First-principles data

When FeNiCo2Ge8 (iron nickel cobalt germanide) in Immm is calculated with hybrid DFT (HSE06), the transverse sound velocity vt of the polycrystalline aggregate is 2.774 km/s and the ΘD (elastic) is 362.9 K.
When Zr2Ta5NbO12 in P1 is calculated with DFT (r2SCAN), the mass density is 8.137 g cm⁻³, the average nearest-neighbor distance is 2.049 angstrom, the cell length a is 6.757 angstrom, the b-axis length is 6.764 angstrom, the length of lattice vector c is 6.772 angstrom and the average bond length from Nb to its 5 closest atoms is 2.158 angstrom.
We ran hybrid DFT (HSE06) on the Ag-Pt compound Ag3Pt in I4/mmm and found that its electronic density of states near the Fermi level (within about 0.2 eV) is 0.230 states/eV per atom and its Fermi velocity averaged over the Fermi surface is 11.92 10⁵ m/s.
When PdK2ClBr3 in Amm2 is calculated with SCAN+rVV10, the average volume per atom is 31.2 Å3/atom.
We ran DFT-PBEsol on RhAsSe in P213 (pressure: 10 GPa) and found that its lowest optical-branch frequency at the BZ center (negative for an imaginary mode) is 127.5 cm^-1.
We ran vdW-DF-C09 on the Mg-Cd-In-Bi compound MgCdInBi in Pmmm and found that its average volume per atom is 25.2 Å3/atom.
When LiRuPdIn in F-43m is calculated with DFT (r2SCAN) (remark: without LO-TO splitting), the maximum zone-center phonon frequency (no LO-TO splitting) is 367 cm^-1.
When NiS (nickel sulfide) in F-43m is calculated with DFT-PBEsol, the bulk elastic modulus is 125 GPa. Experimentally, NiS (phase not stated) has a bulk modulus of 156 GPa.
When the La-Ir compound LaIr in R-3m is calculated with DFT (r2SCAN) (remark: doubtful), the Fermi velocity averaged over the Fermi surface is 2.523 10⁵ m/s.
When Au3Zn in P4/mmm is calculated with HSE12 (remark: without LO-TO splitting), the maximum zone-center phonon frequency (no LO-TO splitting) is 170 cm^-1.
We ran DFT (r2SCAN) on YNiAuZn in R3m and found that its average volume per atom is 18.3 Å3/atom.
When the Ir-Rh-Al compound IrRhAl2 in Cmme is calculated with LDA (VWN), the calculated electronic band gap is 0.00 eV.
When tetragonal TiPbO3 (under uniaxial strain of -0.75% in the [110] direction) is calculated with DD-RSH-CAM, the calculated direct band gap is 4.281 eV.
We ran DFT-PBEsol on Nb4W5 in P-3m1 and found that its calculated electronic band gap is 0.00 eV.
When SnSi7 (tin silicide) in I-42m (pressure: 2 GPa) is calculated with DFT-PBEsol (remark: without LO-TO splitting), the maximum zone-center phonon frequency (no LO-TO splitting) is 513 cm^-1.
We ran SCAN on FeCu3C6N6 in P-31m (remark: doubtful: the run may have ended in a false, metastable or unconverged electronic or spin state) and found that its calculated electronic band gap is 0.00 eV.